Computed values

Compound & Space group & Case & Theory & Electron affinity (EA) [eV] \\
\hline
lutetium digermanate (Lu$_2$Ge$_2$O$_7$) & C2/m & (110) facet, 5.4 Å thin film & DFT (r2SCAN) & 3.13 \\